DFT results

crystal & case & method & remark & result \\
\hline
Cp adsorbates on Al$_{3}$Ti(110) with Al termination & cell cross-section 1.4 nm^2 & optB88-vdW//rev-vdW-DF2 & not checked against measurements; lies above a mixture of thinner and denser layers in rev-vdW-DF2 & average formation energy per adsorbate with respect to CH$_{4}$ and H$_{2}$ gases, 5.0 adsorbates/nm² 5.81 eV \\
bare (100)-oriented germanium surface with asymmetric dimers in a primitive (2×2) pattern & surface Ge atom (bonded to 3 Ge, and to As of the adsorbate; 0.4 Å below the adsorbate-free surface's top heavy atom) beside reacted AsH3 (split into AsH2 (on Ge) and H (on Ge)), surface coverage 0.78 nm⁻² & PBEsol ΔSCF on r2SCAN+rVV10 geometries & its lab check passed, but had no case like this; a 3p hole stands in for the 3d one; other products may be lower & Ge 3d5/2 core-electron binding energy (CEBE) from the adsorbate-free substrate's vacuum level on a scale anchored to one measured line 33.59 eV; Ge 3d5/2 core-level shift with respect to the substrate line -0.24 eV \\
the reactant complex of the gas-phase ligand exchange IrH(CO)4 + AlCl3 → IrCl(CO)4 + AlHCl2 & singlet & ωB97X-D3(BJ) & - & d(Ir–H) for the bond broken by the reaction 1.62 Å; MBO of the Ir–H bond that breaks in the reaction 0.76; d(Al–Cl) for the bond broken by the reaction 2.13 Å; MBO of the Al–Cl bond that breaks in the reaction 1.09; iridium–chlorine distance for the bond that the reaction forms 3.79 Å; Mayer bond index of the Ir-Cl bond that the reaction creates 0.00 \\
surface of dried amorphous SiO$_{2}$, with exposed Si atoms under strain and 1.4 free OH per square nanometre & Cl atom (bonded to Zr; one of 4 alike) of intact adsorbed ZrCl4, surface coverage 0.69 nm⁻² & HSE06 ΔSCF on r2SCAN+rVV10 geometries & not checked against measurements; one small patch, and a learned potential made the glass; the surface is metastable, as it has a lower form; at best metastable, as a reacted form is lower & Cl 2p3/2 core-level shift with respect to Zr-bound Cl in gaseous ZrCl$_{4}$ -1.32 eV \\
HCHO on Ir(111) & - & rev-vdW-DF2 & this method missed its lab check on binding energies; some starts fell apart, so it may be short-lived & Gibbs adsorption energy within the harmonic approximation at 200 °C and 10 Pa 0.26 eV; Gibbs adsorption energy within the harmonic approximation at 300 °C and 10 Pa 0.53 eV; Gibbs adsorption energy within the harmonic approximation at 400 °C and 10 Pa 0.79 eV \\
Σ59 (7-13)[11-2] symmetric tilt grain boundary in rock-salt TaC & - & PBEsol & not checked against measurements & W$_{sep}$ 3.44 J/m^2 \\
gas-phase dissociation SnMeI3⁻ → SnI3 + CH3⁻ & - & ωB97M-V//ωB97X-D3(BJ) & not checked against measurements & dissociation energy D_0 4.77 eV \\
the reaction Al(CH3)2Br* → Al(CH3)2* + Br* on Al/Sc-terminated Al3Sc(111) & - & RPBE//rev-vdW-DF2 & the saddle is mainly another motion than the bond's breaking & activation energy (E$_{a}$) relative to the adsorbed reactant state 0.22 eV; transition-state energy relative to the gas-phase reactant -0.39 eV \\
gas-phase DI channel e⁻ + HfF$_{3}$Cl → 2e⁻ + HfF$_{2}$Cl⁺ + F & - & B2GP-PLYP-D3(BJ)//ωB97X-D3(BJ) & not checked against measurements & 0 K thermochemical limit for the reaction 14.86 eV \\
the gas-phase dissociative electron attachment e⁻ + Pt(PF3) → Pt⁻ + PF3 & - & r2SCAN-D4//ωB97X-D3(BJ) & not checked against measurements; includes a large, rough spin-orbit shift & 0 K thermochemical limit for the reaction 1.15 eV \\
second transition state in the aqueous oxidation of the Si-H bond of Si(GeH3)F2-H (a cluster model of SiGe) by H2O2 & 3 further explicit waters, etchant at 1 mol/L, multistep oxidation; at this point: H-O forms, Si-H breaks, O-O breaks and H transfer & ωB97M-V/SMD//B3LYP-D4 & probably too high, as this functional overestimates saddles with a long O-O bond & Wiberg bond order between the central Si and the leaving H 0.54; IAO partial charge of the central Si 1.46 e; IAO partial charge of the leaving hydrogen atom -0.17 e \\
sapphire (Al$_{2}$O$_{3}$) & point defect $\mathrm{Pd_{Al}}$, total magnetization (μB): 1 for q = -2, 0 for q = -3 & HSE06 & such values missed their lab check & Franck–Condon shift d$_{FC}$ in charge state -2, from the geometry of charge state -3 1.57 eV; Huang–Rhys factor for lattice relaxation after the charge-state change -3 → -2, evaluated in charge state -2 65; effective phonon energy ħΩ in charge state -2, along the -2/-3 configuration coordinate 19 meV; Franck–Condon shift d$_{FC}$ in charge state -3, from the geometry of charge state -2 1.79 eV; Huang–Rhys factor for lattice relaxation after the charge-state change -2 → -3, evaluated in charge state -3 81; effective phonon energy ħΩ in charge state -3, along the -2/-3 configuration coordinate 18 meV \\
sinoite (Si$_{2}$N$_{2}$O) & $\mathrm{Vac_{O}}$–$\mathrm{B_{Si}}$ center, charge state +1 & r²SCAN & such values missed their lab check & initial-state N 1s BE shift vs. pristine bulk (one atom, 1.8 Å from defect center) 0.76 eV; initial-state N 1s core-level binding-energy shift relative to the perfect crystal, averaged over 2 atoms 1.9 Å from the defect center 0.61 eV; initial-state O 1s BE shift vs. pristine bulk (one atom, 3.3 Å from defect center) 0.64 eV; initial-state N 1s BE shift vs. pristine bulk (one atom, 3.4 Å from defect center) 0.31 eV; initial-state N 1s core-level binding-energy shift relative to the perfect crystal, averaged over 2 atoms 3.6 Å from the defect center 1.50 eV; initial-state N 1s BE shift vs. pristine bulk (one atom, 3.8 Å from defect center) 1.68 eV \\
the gas-phase dissociative ionization e⁻ + GeF(NH2) → GeF⁺ + NH2 + 2 e⁻ & - & B2GP-PLYP-D3(BJ)//ωB97X-D3(BJ) & not checked against measurements & 0 K thermochemical limit for the reaction 11.35 eV \\
two-step thermal ALD of Rh on Rh(211), with a [RhCl(CO)$_{2}$]2 dose followed by a N$_{2}$H$_{4}$ dose & doses: 10 Pa for 2 s then 100 Pa for 10 s, with 5 s purges & a mean-field microkinetic model on r2SCAN+rVV10//rev-vdW-DF2 (worse than guessing on published processes) & this model missed its lab check; every site acts as a step edge in the model; the model has no sink for the precursor's carbon, so any that stays limits growth; the slab's lower magnetic state isn't used & onset temperature of the ALD window in a scan from 50 to 400 °C 50 °C \\
wurtzite AlN & point defect $\mathrm{Ta_{Al}}$, most stable configuration of each charge state & HSE06 & not checked against measurements & lowest of the three principal elastic dipole components, charge +1, Fermi level pinned to the VBM (positive = lattice dilation) 6.2 eV; middle of the three eigenvalues of the elastic dipole P, charge state q = +1, Fermi level pinned at the VBM, P > 0 for expansion 9.1 eV; maximum principal elastic dipole, charge +1, E$_{F}$ − E$_{VBM}$ = 0 (positive for expansion) 9.3 eV \\
pristine Cu(111) & reaction Ru(tmm)(CO)3 → Ru(CO)3* + tmm* (Ru(tmm)(CO)3 = tricarbonyl(trimethylenemethane)ruthenium) at a full inhibitor layer of benzenethiol (bound by PhSH → C6H5S* + ½ H2; 5.4 per nm²), less one molecule per cell,, simulation cell cross-section 1.48 nm² & r2SCAN+rVV10 & not checked against measurements; a lower path may exist; includes a rearrangement of the surface; the inhibitors move aside, over an unknown barrier; the top may be a constrained point on the way into the layer & transition-state energy relative to the separated reactants 3.75 eV; transition-state destabilization by the inhibitor (positive if raised), inhibited minus uninhibited surface at their respective best sites 4.29 eV \\
low-density amorphous structure of InGaZnO$_{4}$ at 5.24 grams per cubic centimetre & nearest metal to an H on metal at an O vacancy holding one H (charge +1) & r2SCAN ΔSCF & not checked against measurements; a learned potential made the glass; some sites include a lasting rearrangement of the glass & intersite spread in the chemical shift of the In 3d photoelectron binding energy (1σ, restricted to the 4 sites where that atom is In) 0.20 eV \\
amorphous mixed oxide of indium, gallium and zinc in the atomic proportions 4:2:3 & Ga atom (bonded to 4 O; 3.15 Å from the defect) at an O vacancy holding one H (charge -1; as H on metal; the missing O was bonded to 2 In and 1 Ga; nearest metals In at 1.9 Å, In at 2.1 Å, Ga at 2.9 Å, In at 3.1 Å and Ga at 3.2 Å) & LAK on r2SCAN geometries & such values missed their lab check; a learned potential made the glass; it may ionize in a larger cell; metals trap two of the electrons, and in HSE06 such forms are almost never as stable as charge +1; includes a lasting rearrangement of the glass; the sign means little, as η is near 1 & quadrupole interaction constant C_Q of the ⁷¹Ga nucleus -16.6 MHz \\
amorphous In-Ga-Zn oxide (In:Ga:Zn = 5:1:6) & O atom (bonded to 1 In, 1 Ga and 2 Zn; 2.89 Å from the defect) at interstitial H (charge +1; as a hydroxyl; nearest metals Zn at 2.4 Å, Zn at 2.6 Å, In at 2.7 Å, In at 2.9 Å and Zn at 3.0 Å) & HSE06 on r2SCAN geometries & such values missed their lab check; a learned potential made the glass & nuclear quadrupole coupling constant C_Q of ¹⁷O -2.25 MHz \\
atomic F adlayer on Ru(0001) & cell cross-section 1.02 nm^2 & RPBE//rev-vdW-DF2 & - & adsorbate formation energy averaged over the layer, 15.7 nm⁻², with the chemical potential set by F$_{2}$(g) -2.25 eV; adsorbate formation energy averaged over the layer, 19.6 nm⁻², with the chemical potential set by F$_{2}$(g) -1.71 eV \\
B1 HfC & geometry optimized at the r²SCAN level & PBEsol + Boltzmann transport with a constant mean free path & the same calculation in r2SCAN missed its lab check; the mean Hall coefficient's sign depends on the scattering that is assumed & ordinary R$_{H}$ (295 K, B → 0) -5.35 ×10⁻¹⁰ m³/C \\
the gas-phase abstraction AlF3 + H → AlF2 + HF & - & ωB97X-D3(BJ) & - & Δ$_{r}$S(298 K, 1 bar) 46.9 J/(mol K); ΣZPE(products) − ΣZPE(reactants) 15.4 kJ/mol \\
near-interfacial V_O defect containing 2 added F atoms, a-SiO$_{2}$ on a-InGaZnO$_{4}$ & 0.3 Å into the a-SiO$_{2}$ from interface 1 & TASK & one site in one model; one charge is only metastable; the same calculation in HSE06 missed its lab check & Fermi level above the amorphous InGaZnO$_{4}$ VBM at which charge states +2 and +1 have equal formation energy -1.11 eV; Fermi level above the amorphous InGaZnO$_{4}$ VBM at which charge states +1 and 0 have equal formation energy -0.45 eV \\
dissociative ionization of gaseous Si(CF$_{3}$)F by electron impact to give SiF + CF$_{3}$⁺ + 2 e⁻ & - & B2GP-PLYP-D3(BJ)//ωB97X-D3(BJ) & not checked against measurements & 0 K thermochemical limit for the reaction 11.99 eV \\
polar orthorhombic (Pca21) Hf0.5Zr0.5O2 with Sc on 6.25% of the cation sites and compensating vacancies on 1.56% of the O sites & (001) film at +2% biaxial strain, one quasi-random Hf15Zr15Sc2O63 cell & r2SCAN+rVV10 & - & Z*(Sc), mean 3.92 e; Z*(Hf), mean 5.21 e; Z*(Zr), mean 5.29 e; Z*(O), mean -2.62 e \\
oxygen vacancy in amorphous In–Ga–Zn–O (In:Ga:Zn = 3:1:2) & 168-atom supercell, sample 5 & HSE06 & a learned potential made the glass; not checked against measurements; the highest saddle's energy is only estimated & percolation barrier for migration, referenced to the deepest site, charge +2 1.06 eV \\
β-Si3N4(0001) with 6.0 NH2 and 6.0 NH per nm² & C atom (in C12H30HfN3; bonded to 2 H, N and C; one of 6 alike) of the adsorbed product of the step N-H* + Hf(NEt2)4 → N-Hf(NEt2)3* + HNEt2, coverage 0.67 per nm² & HSE06 ΔSCF on r2SCAN+rVV10 geometries & not checked against measurements; the product may have lower forms & core-level C 1s binding-energy shift (relative to C bonded to 2 H, N and C in gaseous Hf(NEt2)4) -1.22 eV \\
polar orthorhombic (Pca21) ZrO2 with Si on 6.25% of the cation sites & stress-free, one quasi-random Zr30Si2O64 cell & r²SCAN & not checked against measurements & lattice parameter a 5.328 Å; b-axis lattice parameter 5.060 Å; c-axis lattice parameter 5.074 Å \\
multilayer MoSe$_{2}$ (N = 4) in the AbA–CaC–AbA–BaB stacking arrangement & site order: bottom to top, uppercase = anion & HSE06 on r2SCAN+rVV10 geometries & not checked against measurements & calculated VBM–CBM gap 1.55 eV \\
amorphous In-Ga mixed oxide with a molar In-to-Ga ratio of 1:1 & O atom (bonded to 3 In and 1 Ga at 1.91 to 2.25 Å), no defects, quench #1 & r²SCAN & such values missed their lab check; a learned potential made the glass & nuclear quadrupole coupling constant C_Q of ¹⁷O 3.02 MHz; asymmetry parameter η of the electric field gradient tensor 0.42 \\
monoclinic P21/c phase of HfO$_{2}$ with 1.56% of the O atoms removed for charge compensation and 6.25% of the cations replaced by Al, layer by layer, in adjacent cation planes normal to the b axis of the ferroelectric phase & no applied stress or strain, modeled with a Hf$_{30}$Al$_{2}$O$_{63}$ cell & r²SCAN & - & mean static k value at fixed strain 17.6; smallest principal component of the clamped static dielectric tensor 15.1; middle eigenvalue of the static dielectric tensor at fixed strain 18.0; largest principal static relative permittivity ε^S 19.7 \\